Simulation summary

| crystal | space group | case | experiment | functional | remark | net spin moment [μB/atom] |
|---|---|---|---|---|---|---|
| Zr4CrN5 | R-3m | - | - | MS2 | - | 0.23 |
| Ru2CoPt4Al | #123 | - | - | LDA | not the ground state | 0.29 |
| USn3 | P4/mmm | +4.5% biaxial strain in the (110) plane | - | LDA | - | 0.00 |
| HfFe2 | Fd-3m | spins parallel | HfFe2 (MgCu2 type, Fd-3m): saturation moment per atom = 0.973 μB | HSE06 | - | 1.29 |
| Cr3Co | #223 | -0.8% uniaxial strain along [001] | - | HSEsol | - | 0.74 |
| Co5CuTi6 | Cmmm | +2% biaxial strain in the (100) plane | - | r2SCAN | - | 0.30 |
| FeGaO4 | #109 | +0.8% biaxial strain in the (001) plane | - | r2SCAN | - | 0.00 |
| CoPtBr6 | #12 | spins ferromagnetic | - | r2SCAN | - | 0.38 |
| Fe6PtPd | #225 | +0.5% uniaxial strain along [001] | - | PBEsol+SOC | - | 2.05 |
| manganese ditelluride (MnTe2) | #166 | - | - | LDA | - | 1.00 |
| MnAg3Se4 | #121 | spins alternating (001) planes | - | r2SCAN | - | 0.00 |
| Mo3Mn2 | #123 | - | - | BEEF-vdW | - | 0.39 |
| Mn4Pd8MgGaBi2 | C2/m | - | - | r2SCAN | - | 1.14 |
| Sr2FeNbO6 | I4/m | - | - | PBEsol | not the ground state | 0.49 |
| Ba3SrTi4O10 | I4/mmm | - | - | r2SCAN | - | 0.04 |
| Cr3CP | Cmcm | spins ferromagnetic | - | PBEsol | - | 0.08 |
| HfVO4 | #119 | on the lattice of HfSnO4 | - | LDA | - | 0.17 |
| KMn2F7 | #65 | - | - | HSE12s | - | 0.80 |
| ScTi2AsO6 | #146 | - | - | PBEsol | - | 0.20 |
| Ti3Co2Cu2 | #139 | at 12 GPa | - | AM05 | - | 0.00 |
| rhombohedral bismuth iron oxide | - | +1.8% shear strain between [0001] and [11-20] | BiFeO3 (perovskite): saturation moment per atom = 0.01 μB (in a saturating field, 5 K, weak ferromagnetism of canted antiferromagnet, epitaxial film, SQUID magnetometry) | HSE06 | - | 0.00 |
| BaLaFe2O6 | P4/mmm | - | - | MS-B86bl | - | 0.74 |
| KCuMnCl6 | #149 | - | - | r2SCAN+rVV10 | - | 0.56 |
| FrCrTe2 | #166 | - | - | HSE06 | - | 0.75 |
| C30H16N9 | #2 | at 1 GPa | - | LDA | - | 0.00 |
| VRuCoAl | #99 | on the lattice of VRuCoGa | - | r2SCAN | - | 0.29 |
| Rb2IrCl2Br4 | #139 | on the lattice of Cs2IrCl2Br4 | - | MS-PBEl | - | 0.11 |
| K2FeSe2O6 | #166 | - | - | B3LYP | - | 0.36 |
| MnAsS4 | #12 | spins up-up-down | - | r2SCAN+rVV10 | - | 0.13 |
| Mn5Fe2Ni3 | P4/mmm | - | - | PBEsol | - | 1.90 |
| Hf3FeRh2 | #123 | - | - | r2SCAN | doubtful | 0.22 |
| CuHfO3 | #148 | - | - | r2SCAN | - | 0.20 |